* surface-fluorinated α-Al2O3(0001), 15.3 F nm⁻², ligand transfer F* + SiH2Cl2 → Cl* + SiH2FCl, which hands Cl to a top Al atom (originally bonded to 3 O and 3 F), cell area 1.37 nm²: ωB97M-V//r2SCAN+rVV10 (remark: not checked against measurements; a surface atom is also pulled from its site) reaction energy from the separated reactants to the adsorbed products, before desorption 1.69 eV
* yttrium and chlorine co-doped monoclinic Hf0.5Zr0.5O2 (P21/c) with cation-site and anion-site dopant fractions of 6.25% and 3.12% respectively, fully relaxed, single Hf15Zr15Y2O62Cl2 SQS: HSE06 (remark: not checked against measurements) calculated energy gap (counting any defect levels) 5.31 eV
* breaking of the Ge-Si bond in a cluster model of SiGe, GeH2F-SiH3, on reaction with HF2⁻ in the aqueous phase, 3 additional explicit water molecules, 1 M etchant, associative mechanism: ωB97M-V/SMD//B3LYP-D4 (remark: this method missed its lab check; the change with temperature is unreliable; rough, as its top isn't a saddle; ωB97M-V's barriers for Ge and SiGe are far above those from measured etch rates) free energy of activation ΔG_act (80 °C, max. rise from reactants or any prior minimum) 159.1 kJ mol⁻¹, log₁₀(k_TST/s⁻¹) per bond (80 °C, [etchant] = 1 M) -10.7
* Ir (Fm-3m), [1-12] step on the (110) surface, 6-fold coordinated Ir atom (neighbors within 3.25 Å) on the stepped (5 3 -1) surface with 4.4 Å wide terraces and unreconstructed single-layer steps: GGA-PBEsol displacement Δz from the ideal bulk site along the outward normal of the vicinal surface -0.21 Å, average bond length change relative to bulk -3.8 %, centroid of the occupied d-projected DOS with respect to EF -2.83 eV
* zinc substituting for hafnium near the interface of amorphous HfO2 on amorphous InGa3Zn2O8, 1.7 Å deep in the a-HfO2 layer measured from interface 1, bonded to 6 O: HSE06 (remark: one site in one model; a metastable level; not converged with the cell's size; this method missed its lab check) E(-1/-2) − EV, with EV of amorphous InGa3Zn2O8 1.65 eV, EC − Et (-1/-2, a-InGa3Zn2O8) 1.21 eV, E(-1/-2) − EV, with EV of amorphous HfO2 1.10 eV, EC − Et (-1/-2, a-HfO2) 4.45 eV
* hydroxylated monoclinic HfO2(001) slab carrying 7.6 bridging OH groups per square nanometer, band of the Hf-O stretch of OH bonded to three Hf (one mode per cell) at the reacting site after the step O-H* + HfCl4 → O-HfCl3* + HCl, simulation cell of 1.1 nm²: r2SCAN+rVV10 (remark: the product may have lower forms) average length of the bonds undergoing the stretching vibration 2.154 Å, Cartesian harmonic force constant k coupling the two atoms along their bond 6.1 eV/Å²
* (101) α-cristobalite SiO2 bearing 4.9 NH2 groups per nm², etch step (*O)3Si(NH2) + HCl(g) → (*O)3SiCl + NH3(g) (HCl replacing NH2), in-plane cell area of 1.63 nm²: transition-state theory on HSE06-D3(BJ)//r2SCAN+rVV10 with a CCSD(T) cluster correction (remark: r2SCAN+rVV10 missed its lab check on barriers; a higher saddle may lie on the way; a lower path may exist; the saddle covers only a later part of the step; the surface is metastable, as it has a lower form) log10(r/s⁻¹) for barrier crossing per vacant site from the gas at 1 Torr and 25 °C -9.1, log10(r/s⁻¹) for barrier crossing per vacant site from the gas at 1 Torr and 250 °C -4.0, log10(r/s⁻¹) for barrier crossing per vacant site from the gas at 1 Torr and 600 °C -1.3
* O_3≡Ge• center near the Ge(001)/nitrided GeO2 interface, 5.1 Å into the amorphous GeO2 from interface 1, total charge 0, reaction: Ge• + HCl → Ge-Cl + H: LC-ωPBE (remark: one path at one site in one model; the released atom ends up bonded, not free; not checked against measurements) initial-state energy relative to the isolated neutral dangling bond and gas-phase HCl 0.47 eV, saddle-point energy relative to the neutral dangling bond and HCl at infinite separation 1.49 eV, relative energy of the final state (zero: separated neutral dangling bond and HCl gas molecule) 0.05 eV